With r²SCAN with HSE06 band edges, we obtain for an O vacancy (VO) in PdSeO4 (C2/c) (at (0.18, 0.08, 0.78), Wyckoff 8f, μi from equilibrium with the crystal's decomposition phases) (remark: further charges may be stable) a formation energy in the 0 charge state with the Fermi level at the valence band maximum of 0.84 eV and a formation energy in the -1 charge state with the Fermi level at the valence band maximum of 3.09 eV. Calculations on K on Ba's site in Ba3In2P4 (C2/c) (site 8f at 0.12 0.37 0.54, in the growth that favours it most) with r²SCAN+rVV10 with HSE06 band edges yield a formation energy in the 0 charge state with the Fermi level at the valence band maximum of 0.84 eV and a formation energy in the -1 charge state with the Fermi level at the valence band maximum of 0.85 eV.